{"compound": "MnSbSe3", "space_group": "Pnma", "method": "r2SCAN+rVV10", "bulk modulus B_0 [GPa]": 39}